{"formula": "amorphous HfO2 with 6.7 OH per nm²", "case": "surface Hf atom (bonded to 6 O, and to N of the adsorbate; 1.4 Å below the adsorbate-free surface's top heavy atom) beside intact adsorbed Zr(NMe2)4, coverage 0.84 per nm²", "xc": "r²SCAN on r²SCAN+rVV10 geometries", "remark": "one small patch, and a learned potential made the glass; at best metastable, as a reacted form is lower; a bond of the surface opens", "atoms-in-molecules (AIM) charge on Hf in the ground state [e]": 2.65, "Hf Bader charge (core-hole state, incl. hole charge) [e]": 2.78}